Calculations on the (100) surface of antiperovskite Ba3SnO in Pm-3m (ending in BaSn over Ba2O) with r2SCAN+rVV10 yield a vacuum work function of 2.99 eV.
Calculations on the (001) surface of AsLa4S3 in No. 139 (terminated by La2S2 over La2AsS) with r2SCAN+rVV10 yield a vacuum work function of 2.02 eV.